Computed values

crystal; symmetry; functional; remark; density of states within about 0.2 eV of the Fermi level [states/eV per atom]
Ni2PtMn; R-3m; DFT-PBEsol; "not the ground state; doubtful"; 1.493